Simulation summary

According to DFT-r2SCAN, SrScIr4 in F-43m, no. 216 has a nearest neighbours (Ir–Ir) of 2.65 Å, a nearest neighbours (Sc–Ir) of 3.12 Å and a nearest neighbours (Sr–Ir) of 3.12 Å.

At the DFT-r2SCAN level, Mg5Zn2In in I4/mcm, no. 140 shows a nearest neighbours (Zn–Zn) of 2.53 Å, a nearest neighbours (Mg–Zn) of 2.80 Å and a nearest neighbours (Mg–In) of 2.99 Å.

At the DFT-r2SCAN level, LaZrIn2 in P4/mmm, no. 123 shows a nearest neighbours (Zr–In) of 3.14 Å and a nearest neighbours (La–La) of 3.34 Å.

According to r²SCAN+rVV10, RbPbPS4 in Pnma, no. 62 has a nearest neighbours (P–S) of 2.03 Å, a nearest neighbours (Pb–S) of 2.91 Å and a nearest neighbours (Rb–S) of 3.36 Å.